Simulation summary

Calculations on the band of the bend of CH bonded to two C and Ru (the 2nd highest in wavenumber of 5 such; one mode per cell) at the reacting site before the step O-Ru(C5H5)* + HCOOH → O-Ru(O2CH)* + CpH (earlier: RuCp2 binds at O-H and loses Cp as CpH) on Q³ α-cristobalite SiO2(101) surface (4.9 SiOH nm⁻²) (simulation cell of 1.6 nm²) with rev-vdW-DF2 (remark: not checked against measurements) yield an out-of-plane IR intensity per cell of 0.0 km/mol.